PBEsol gives Al4GaN3As2 [P1] a formation energy referenced to the C2 phases of Al5N3As2 and Ga5N3As2 of 19.38 meV per atom.